DFT results

| Formula | Space group | Method | Result |
|---|---|---|---|
| monoclinic Nb5W5Mo2 | C2/m | r2SCAN meta-GGA | unscreened intraband plasma energy 6.63 eV; lowest principal unscreened plasma frequency 6.33 eV; lowest plasmon energy 10.71 eV; localized surface plasmon resonance quality factor −ε_1/ε_2 at 633 nm 0.14; solar-weighted absorptance of an optically thick sample 34 %; VLT (10 nm film) 19 % |
| tetragonal Pt2FeAl | P4/mmm | r2SCAN meta-GGA | unscreened intraband plasma energy 4.72 eV; lowest principal unscreened plasma frequency 4.66 eV; lowest plasmon energy 17.32 eV; localized surface plasmon resonance quality factor −ε_1/ε_2 at 633 nm 0.22; solar-weighted absorptance of an optically thick sample 37 %; VLT (10 nm film) 20 % |
| tetragonal Ta2Co2Au | P4/mbm | r2SCAN meta-GGA | unscreened intraband plasma energy 3.08 eV; lowest principal unscreened plasma frequency 2.55 eV; lowest plasmon energy 16.41 eV; solar-weighted absorptance of an optically thick sample 46 %; VLT (10 nm film) 18 %; hyperbolic window width 0.00 eV |
| hexagonal YScPd4Al2 | P-6m2 | r2SCAN meta-GGA | unscreened intraband plasma energy 4.88 eV; lowest principal unscreened plasma frequency 3.74 eV; lowest plasmon energy 12.74 eV; localized surface plasmon resonance quality factor −ε_1/ε_2 at 633 nm 0.48; solar-weighted absorptance of an optically thick sample 38 %; VLT (10 nm film) 48 % |